crystal  space group  case  functional  remark  result
CoCu2Al7  P4/mnc  dilute Zn solute  r2SCAN  it replaces Al; with a chemical potential of -0.07 eV for the replaced atom  solution enthalpy referenced to the pure solute element 0.10 eV
Cd3Er  Cmcm  single nickel impurity atom  r2SCAN  it replaces Cd; with a chemical potential of -0.17 eV for the replaced atom  solution enthalpy referenced to the pure solute element 0.48 eV
NbS (niobium(II) sulfide)  P-6m2  single copper impurity atom  r2SCAN  it replaces S; with a chemical potential of -2.21 eV for the replaced atom  solution enthalpy referenced to the pure solute element -0.42 eV
α-lanthanum metal  -  single germanium impurity atom  r2SCAN  it replaces La  solution enthalpy referenced to the pure solute element -1.40 eV; solution enthalpy at the solid solubility limit 0.92 eV; relaxation volume ΔV_rel -43.2 Å³ per solute atom
Cr3NPd  P-4m2  single copper impurity atom  r2SCAN  it replaces Pd; with a chemical potential of -0.3 eV for the replaced atom  solution enthalpy referenced to the pure solute element 0.48 eV
Ti  P6/mmm  dilute Si solute  r2SCAN  it replaces Ti  solution enthalpy referenced to the pure solute element -1.20 eV; solution enthalpy at the solid solubility limit 0.94 eV; relaxation volume ΔV_rel -4.8 Å³ per solute atom
Ag  Fm-3m  dilute Mg solute  r2SCAN  it replaces Ag  solution enthalpy referenced to the pure solute element -0.49 eV; solution enthalpy at the solid solubility limit 0.03 eV; relaxation volume ΔV_rel 0.7 Å³ per solute atom; strongest solute–vacancy binding energy among neighboring sites 0.00 eV
BLuNi4  P6/mmm  dilute oxygen substitutional on boron (O_B)  r2SCAN  with a chemical potential of -1.17 eV for the replaced atom  solution enthalpy referenced to the pure solute element -0.68 eV
AlB2 (aluminium diboride)  P6/mmm  single silicon impurity atom  r2SCAN  it replaces Al; with a chemical potential of 0.0 eV for the replaced atom  solution enthalpy referenced to the pure solute element 2.22 eV
Hf5C4N  Immm  dilute Si solute  r2SCAN  it replaces C; with a chemical potential of -1.92 eV for the replaced atom  solution enthalpy referenced to the pure solute element 1.77 eV
D023-ZrGa3  I4/mmm  dilute Si solute  r2SCAN  it replaces Ga; with a chemical potential of -0.16 eV for the replaced atom  solution enthalpy referenced to the pure solute element 0.36 eV
L12-ordered CrPt3  -  single tin impurity atom  r2SCAN  it replaces Cr; with a chemical potential of -1.19 eV for the replaced atom  solution enthalpy referenced to the pure solute element -1.14 eV
ZrSi2  Cmcm  dilute Mo solute  r2SCAN  it replaces Zr; with a chemical potential of -1.97 eV for the replaced atom  solution enthalpy referenced to the pure solute element 0.31 eV
NiPt3Si4  P21/m  single strontium impurity atom  r2SCAN  it replaces Si; with a chemical potential of -0.37 eV for the replaced atom  solution enthalpy referenced to the pure solute element 0.97 eV
C15 Co2Ta  Fd-3m  single strontium impurity atom  r2SCAN  it replaces Ta; with a chemical potential of -0.41 eV for the replaced atom  solution enthalpy referenced to the pure solute element 3.33 eV
AlN2Ti  P4/mmm  single cobalt impurity atom  r2SCAN  it replaces Al; with a chemical potential of -2.23 eV for the replaced atom  solution enthalpy referenced to the pure solute element -1.40 eV